r²SCAN+rVV10 run on NaOH·3H2O [Pc] finished: theoretical least direct gap = 5.19 eV
r²SCAN+rVV10 run on ordered Sr0.5Ca0.5S [P4/nmm] finished: theoretical least direct gap = 2.78 eV